Computed values

Compound  Symmetry  Functional  Static k value
Ga2 In1 O6 Sc1  R3  DFT (PBEsol)  16.2